With DFT-r2SCAN, we obtain for Ca₂Pt₂Y in #148 a B0 of 59 GPa. With DFT-r2SCAN, we obtain for TmMgScCS2 in P3m1 a B0 of 110 GPa. With r2SCAN+rVV10, we obtain for F₂InLiO in #62 a B0 of 72 GPa. With DFT-r2SCAN, we obtain for TaMo3N6 in P63/mcm a B0 of 258 GPa. Calculations on FeCo4ZnSi2 in P4/mmm with DFT-r2SCAN yield a B0 of 226 GPa. With DFT-r2SCAN, we obtain for ordered Mn₂Ga₀.₅Al₂.₅ in #12 a B0 of 92 GPa. Calculations on LiMg₂NiO₄ in #12 with r2SCAN+U yield a B0 of 155 GPa. Calculations on O₇Sr₈ in #123 with r2SCAN+rVV10 yield a B0 of 79 GPa. Calculations on La2Ni2Ga in Immm with DFT-r2SCAN yield a B0 of 79 GPa. With DFT-r2SCAN, we obtain for C₄TiW₃ in #166 a B0 of 364 GPa. Calculations on CoRb₂Se₂ in #72 with r2SCAN+rVV10 yield a B0 of 25 GPa. Calculations on Ga₂GeNb₂Si in #51 with DFT-r2SCAN yield a B0 of 152 GPa.